Simulation summary

formula; symmetry; system; functional; remark; result
TiAl3 (titanium trialuminide); I4/mmm, #139; Si_Ti; RPBE on r2SCAN geometries; not checked against measurements; solution energy of Si relative to bulk Si and bulk Ti 2.76 eV
Al3Sc; Pm-3m; Zn on Al's site; r2SCAN; not checked against measurements; solution energy of Zn relative to bulk Zn and bulk Al 0.04 eV
SiO2 (amorphous); -; one Kr atom, at one cell's lowest site, centred 3.54 Å from the nearest atom of the undisturbed glass, closest contact Kr to O 3.55 Å; r2SCAN+rVV10; "not checked against measurements; a learned potential made the glass"; "binding energy of the dissolved species in the host (free gas as zero, negative if bound) -0.36 eV; change in zero-point energy on dissolution 0.01 eV"
interstitial Mg in organosilicate glass (SiCOH) with a CH3/Si ratio of 2/3; -; charge +1, Fermi level at mid-gap, mean over cells' lowest sites; PBEsol on r2SCAN geometries; "not checked against measurements; the glass is a bond-switching model"; "dissolution energy relative to bulk Mg 1.02 eV; solution energy referenced to the isolated Mg atom -0.70 eV"
Bi interstitial in a-TaN; -; relaxed from the largest voids, mean over sites; RPBE on r2SCAN geometries; "not checked against measurements; a learned potential made the glass"; dissolution energy relative to bulk Bi 2.50 eV
Si30C10O55H30 model of organosilicate glass (SiCOH) with a methyl-to-silicon ratio of 1:3; -; one HCl molecule, at one cell's lowest site, centred 2.44 Å from the nearest atom of the undisturbed glass, closest contact H to O 1.92 Å; PBE0-D3(BJ) on r2SCAN+rVV10 geometries; "not checked against measurements; the glass is a bond-switching model"; binding energy of the dissolved species in the host (free gas as zero, negative if bound) -0.45 eV
a-SiCN:H (39 at.% H, Si36N22C28H54); -; one CH4 molecule, at one cell's lowest site, centred 2.33 Å from the nearest atom of the undisturbed glass, closest contact H to H 2.15 Å; r2SCAN on r2SCAN+rVV10 geometries; "not checked against measurements; the glass is a bond-switching model"; binding energy of the dissolved species in the host (free gas as zero, negative if bound) 0.06 eV
Ru; P63/mmc; interstitial F, most stable site, F next to 4 Ru, F taken from HF with release of H2; PBEsol on rescaled r2SCAN geometries; not checked against measurements; "dissolution energy neglecting zero-point vibrations 6.40 eV; E_sol incl. r2SCAN ZPE 6.39 eV"
hydrogenated amorphous silicon nitride (SiN:H) with 20% H (modelled as Si44N62H26); -; one N2 molecule, at one cell's lowest site, centred 3.15 Å from the nearest atom of the undisturbed glass, closest contact N to H 2.59 Å; r2SCAN+rVV10; "not checked against measurements; the glass is a bond-switching model; for the intact gas, which may also react with the glass"; "binding energy of the dissolved species in the host (free gas as zero, negative if bound) -0.39 eV; change in zero-point energy on dissolution 0.02 eV"
AlCTi2; P63/mmc, #194; bound B–vacancy pair, with the vacancy on the Ti site,, B next to 3 C, including the vacancy's formation, B taken from B2H6 with release of H2, removed Ti referred to the pure element; r2SCAN+rVV10 on rescaled r2SCAN geometries; not checked against measurements; "dissolution energy neglecting zero-point vibrations 4.08 eV; E_sol incl. r2SCAN ZPE 3.75 eV"
amorphous Si2N2O; -; one H2 molecule, at one cell's lowest site, centred 3.18 Å from the nearest atom of the undisturbed glass, closest contact H to O 2.82 Å; rev-vdW-DF2 on r2SCAN+rVV10 geometries; "not checked against measurements; a learned potential made the glass"; binding energy of the dissolved species in the host (free gas as zero, negative if bound) -0.20 eV
TiB2 (titanium diboride); P6/mmm, #191; Ni_Ti; PBEsol on r2SCAN geometries; "not checked against measurements; may not be converged with the cell's size"; solution energy of Ni relative to bulk Ni and bulk Ti 4.69 eV
HfC; Fm-3m; interstitial Cu; optB86b-vdW on r2SCAN geometries; not checked against measurements; dissolution energy of Cu, referenced to bulk Cu 5.58 eV
additional In atom in porous low-k organosilicate (SiCOH) containing two CH3 groups for every three Si; -; charge 0, mean over cells' lowest sites; PBEsol on r2SCAN geometries; "not checked against measurements; the glass is a bond-switching model"; "dissolution energy relative to bulk In 2.30 eV; solution energy referenced to the isolated In atom -0.43 eV"
RuSi; Pm-3m; Cl trapped at a vacancy of Si, Cl next to 8 Ru and 6 Si, including the vacancy's formation, Cl taken from Cl2 gas, removed Si referred to the pure element; r2SCAN; not checked against measurements; "dissolution energy neglecting zero-point vibrations 4.15 eV; zero-point-corrected energy of solution ΔE_sol 4.17 eV"
NiAl (nickel monoaluminide); Pm-3m, #221; Ga_Ni, rich limits set by the pure elements or spontaneous vacancies, ignoring other compounds; PBEsol on r2SCAN geometries; not checked against measurements; "defect formation energy of dissolved Ga, Ni-rich chemical potentials, bulk Ga reference 1.76 eV; defect formation energy of dissolved Ga, Al-rich chemical potentials, bulk Ga reference 0.64 eV"